DFT results

La3NSi (No. 127) by r2SCAN+rVV10 => ε1 at 633 nm 4.6, imaginary permittivity ε″ at 633 nm 14
BaGe2PdSn (No. 107) by r²SCAN => ε1 at 633 nm 0.40, imaginary permittivity ε″ at 633 nm 16
La2Pt3Zn (No. 69) by r²SCAN => ε1 at 633 nm 4.7, imaginary permittivity ε″ at 633 nm 14
SrTi2Ir2 (I4/mmm) by r²SCAN => ε1 at 633 nm 5.9, imaginary permittivity ε″ at 633 nm 16